Crystal  Space group  Functional  Result
Zn2Mg9Ca  I4_1/amd  r²SCAN  ε″ (interband, 0.5 eV) 117; ε″ (interband, 0.75 eV) 111; ε″ (interband, 1 eV) 93; ε″ (interband, 1.25 eV) 57; ε″ (interband, 1.5 eV) 39; ε″ (interband, 2 eV) 18
CuRhYLa  Amm2  r²SCAN  ε″ (interband, 0.5 eV) 61; ε″ (interband, 0.75 eV) 49; ε″ (interband, 1 eV) 30; ε″ (interband, 1.25 eV) 21; ε″ (interband, 1.5 eV) 19; ε″ (interband, 2 eV) 18
Ir3YB4  P6_3/m  r²SCAN  ε″ (interband, 0.5 eV) 28; ε″ (interband, 0.75 eV) 20; ε″ (interband, 1 eV) 13; ε″ (interband, 1.25 eV) 9.9; ε″ (interband, 1.5 eV) 12; ε″ (interband, 2 eV) 19
Au2Ag5Te4  C2/m  r2SCAN+rVV10  ε″ (interband, 0.5 eV) 20; ε″ (interband, 0.75 eV) 7.9; ε″ (interband, 1 eV) 5.2; ε″ (interband, 1.25 eV) 3.7; ε″ (interband, 1.5 eV) 4.5; ε″ (interband, 2 eV) 6.5
ZnZr3Hf2  P4/mmm  r²SCAN  ε″ (interband, 0.5 eV) 63; ε″ (interband, 0.75 eV) 41; ε″ (interband, 1 eV) 34; ε″ (interband, 1.25 eV) 31; ε″ (interband, 1.5 eV) 25; ε″ (interband, 2 eV) 20
Pt3IrGe4  Pm  r²SCAN  ε″ (interband, 0.5 eV) 37; ε″ (interband, 0.75 eV) 20; ε″ (interband, 1 eV) 18; ε″ (interband, 1.25 eV) 17; ε″ (interband, 1.5 eV) 20; ε″ (interband, 2 eV) 18
SnMo2Ti  Ama2  r²SCAN  ε″ (interband, 0.5 eV) 88; ε″ (interband, 0.75 eV) 62; ε″ (interband, 1 eV) 47; ε″ (interband, 1.25 eV) 38; ε″ (interband, 1.5 eV) 37; ε″ (interband, 2 eV) 30
Ca2NiZn  R3m  r2SCAN+rVV10  ε″ (interband, 0.5 eV) 77; ε″ (interband, 0.75 eV) 23; ε″ (interband, 1 eV) 12; ε″ (interband, 1.25 eV) 16; ε″ (interband, 1.5 eV) 13; ε″ (interband, 2 eV) 9.8
Pt2Zr3Hf  P4mm  r²SCAN  ε″ (interband, 3 eV) 15; ε″ (interband, 5 eV) 15
RhCo3Se8  C2/m  r2SCAN+rVV10  ε″ (interband, 0.5 eV) 37; ε″ (interband, 0.75 eV) 26; ε″ (interband, 1 eV) 27; ε″ (interband, 1.25 eV) 22; ε″ (interband, 1.5 eV) 17; ε″ (interband, 2 eV) 17
AuCu7Pd4  P-3m1  r²SCAN  ε″ (interband, 0.5 eV) 18; ε″ (interband, 0.75 eV) 17; ε″ (interband, 1 eV) 21; ε″ (interband, 1.25 eV) 21; ε″ (interband, 1.5 eV) 20; ε″ (interband, 2 eV) 14
AgLaO3  R-3c  r²SCAN  ε″ (interband, 3 eV) 3.8; ε″ (interband, 5 eV) 1.0
half-Heusler RuZrSb  -  r²SCAN  ε″ (interband, 3 eV) 28; ε″ (interband, 5 eV) 14
La2SbTe  P4/mmm  r2SCAN+rVV10  ε″ (interband, 3 eV) 7.5; ε″ (interband, 5 eV) 9.0
Au6Cu6Y  Immm  r²SCAN  ε″ (interband, 0.5 eV) 138; ε″ (interband, 0.75 eV) 84; ε″ (interband, 1 eV) 46; ε″ (interband, 1.25 eV) 24; ε″ (interband, 1.5 eV) 15; ε″ (interband, 2 eV) 11
ZnRuFeNb  I-4m2  r²SCAN  ε″ (interband, 0.5 eV) 76; ε″ (interband, 0.75 eV) 60; ε″ (interband, 1 eV) 51; ε″ (interband, 1.25 eV) 42; ε″ (interband, 1.5 eV) 30; ε″ (interband, 2 eV) 25
TaSrO3  P4/mbm  r²SCAN  ε″ (interband, 3 eV) 0.41; ε″ (interband, 5 eV) 0.39
Ag3Te  I4/mmm  r²SCAN  ε″ (interband, 3 eV) 12; ε″ (interband, 5 eV) 6.7
Pd3La3Ge8  C2/m  r²SCAN  ε″ (interband, 3 eV) 14; ε″ (interband, 5 eV) 8.8
AlCu3Pd4  I4/mmm  r²SCAN  ε″ (interband, 0.5 eV) 43; ε″ (interband, 0.75 eV) 40; ε″ (interband, 1 eV) 38; ε″ (interband, 1.25 eV) 32; ε″ (interband, 1.5 eV) 26; ε″ (interband, 2 eV) 17
InIr6La12  Im-3  r²SCAN  ε″ (interband, 3 eV) 12; ε″ (interband, 5 eV) 7.6
AuAg2Ca5  I4/mcm  r²SCAN  ε″ (interband, 3 eV) 2.9; ε″ (interband, 5 eV) 3.7
AlCu2La  R-3m  r²SCAN  ε″ (interband, 3 eV) 8.3; ε″ (interband, 5 eV) 6.7
PtCa2Ge3  P6/mmm  r²SCAN  ε″ (interband, 3 eV) 13; ε″ (interband, 5 eV) 6.1